Calculated properties

At the HSE12 level, monoclinic NbPt2S8Zr [C2/m] shows a computed energy band gap of 0.00 eV.